DFT results

With r²SCAN, we obtain for an excess argon atom in a-WN (in one cell, at the most stable site, with nearby atoms W 2.54, N 2.64, N 2.68, N 2.69, W 3.02, W 3.19 Å away) (remark: a most stable site has a host atom moved to another place, and a lower one may have been missed; a learned potential made the glass) a frequency of the lowest of three localized Ar vibrations with the host held fixed of 127 cm⁻¹, a second-highest of the three vibrational frequencies of Ar in the frozen host of 186 cm⁻¹ and a highest of the three Ar vibrational frequencies with host atoms fixed of 272 cm⁻¹.